Formula & System & Method & Remark & Result \\
\hline
V_O+2H near the interface of a-HfO$_{2}$ on a-SiO$_{2}$ (model 2) & 0.3 Å into the a-HfO$_{2}$ from interface 1 & TASK & one site in one model; a metastable level in HSE06; the passivant doesn't stay bonded at the defect; includes a wider rearrangement of the stack; an unsure charge correction; the same calculation in HSE06 missed its lab check & thermodynamic charge-state transition energy (+4/+3) measured from the valence band top of amorphous HfO$_{2}$ 4.30 eV \\
oxygen vacancy with incorporated nitrogen near the interface between amorphous HfO$_{2}$ and the amorphous Al$_{2}$O$_{3}$ beneath it & 0.1 Å into the a-Al$_{2}$O$_{3}$ from interface 1 & DFT-HSE06 & one site in one model; the glass itself may hold the carrier; the defect moves or rebonds away from this site; a nearby site is lower; a lower state of another sort isn't counted; includes a wider rearrangement of the stack; an unsure charge correction; its depth differs with its charge; this method missed its lab check & thermodynamic charge-state transition energy (+5/+4) measured from the valence band top of amorphous HfO$_{2}$ 0.54 eV \\